diamond cubic silicon (space group #227), Ag on a lattice site next to interstitial H, charge 0, spin 1, about C3v symmetry, nucleus: Si with 4 Si at 2.34 to 2.36 Å, 3.71 Å from the atom with the most spin, mean of 9 alike by HSE06 (remark: not fully relaxed; the isotropic part lacks core polarization) → isotropic ²⁹Si hyperfine coupling a -9.59 MHz, axial ²⁹Si hyperfine coupling b (A∥ = a + 2b) -1.97 MHz
4H-silicon carbide, N-for-C substitution next to a S-for-C substitution, 4H polytype, charge 0, spin 1/2, on the hexagonal site of C and the quasi-cubic site of C, about Cs symmetry, nucleus: Si with 3 C at 1.84 Å and 1 S at 2.33 Å, with the most spin by DD-PBE0 on HSE06 geometries (remark: probably depends on the cell's size; the isotropic part lacks core polarization) → isotropic ²⁹Si hyperfine coupling a -59.0 MHz, axial ²⁹Si hyperfine coupling b (A∥ = a + 2b) -25.9 MHz